Compound  Space group  System  Method  Remark  Surface energy γ [J/m²]
PdCu8(100) slab  I4/mmm  15.3 Å film  EAM (force field)  -  1.7
CoPt5  P-62m  (10-10) surface, 16.4 Å film  GGA-PBEsol  -  2.3
TiFe2Co5  I4/mmm  (100) surface, 5.8 Å film  EAM (force field)  -  1.9
CoNiCu6(11-20) slab  R3m  6.2 Å film  r²SCAN  -  2.0
Co2CuAl3(101) slab  P4/mmm  5.4 Å film  HSE12s  doubtful: it includes the strain energy of another functional's geometry  0.9
Pd4Cu3Ga2  P-3m1  (10-10) surface, 3.6 Å film  r²SCAN  -  1.6
AlBiO4(100) slab  Cmmm  13.0 Å film  rev-vdW-DF2  doubtful: it includes the strain energy of another functional's geometry  1.5
TiB(110) slab  Pnma  6.8 Å film  MACE-MPA-0 (machine-learned potential)  -  3.2